formula; symmetry; system; theory; smallest ħω of the three localized S modes in a rigid host lattice [meV]; intermediate ħω of the three localized S modes in a rigid host lattice [meV]; highest of the three localised-mode energies of sulfur (frozen host) [meV]
ZrSi2; Cmcm, No. 63; bound S–vacancy pair, with the vacancy on the Si site,, energetically most favorable Si site, S adjacent to 8 Si and 4 Zr; r2SCAN meta-GGA; 23; 24; 29